Crystal; Symmetry; Case; Theory; Remark; Result
Ru3Ta2; I4/mmm; -; r2SCAN; -; average volume per atom 15.6 Å3/atom
CoCaSi2; R-3m; (10-14) face; r2SCAN; -; specific surface energy 1.13 J m-2
AlGa2MnO6; P-1; (100) face, slab: large; the study of adsorption in HSE06 (starting from r2SCAN's structures); -; HSE06 adsorption energy of OH 1.38 eV
Au3AgPd4Ni2; C2/m; -; r2SCAN+rVV10; -; bulk modulus K 170 GPa
cubic SrVO3; Pm-3m; (211) surface; r2SCAN; -; specific surface energy 0.94 J m-2
Ga3Cu2RbO6; R-3m; -; r2SCAN; -; "density 6.16 g/cm3; formation energy with respect to competing phases 92 meV per atom; cohesive energy per atom 4.43 eV per atom"
Y2CF2; P-3m1; (0001) surface; r2SCAN+D4; -; ionization potential (IP) 4.07 eV
Sc3Ag2Zn2; I4mm; (001) surface; r2SCAN; -; specific surface energy 1.39 J m-2
ScCsTe2; P63/mmc; -; r2SCAN+rVV10; -; "density 5.09 g/cm3; formation energy with respect to competing phases -37 meV per atom; cohesive energy per atom 3.99 eV per atom"
RhBa2H6; Fm-3m; (111) face; RPBE; -; "ΔE_CO* (RPBE) -0.38 eV; ΔE_N2* (RPBE) -0.22 eV; ΔE_CO* − ΔE_N2* calculated with RPBE -0.16 eV"
Sn5Ru8Ta3; C2/m; -; r2SCAN; the magnetic order is undecided; "max. atomic moment 0.34 Bohr magnetons; magnetization 0.00 T; abs((N_↑ − N_↓)/(N_↑ + N_↓)) at E_F 0.00 %; energy change from FM to the most stable non-FM ordering -1 meV per magnetic atom"
CdBa2Te3; Pnma; -; HSE06; -; "computed direct band gap 2.16 eV; computed electronic band gap E_g with SOC included 1.90 eV"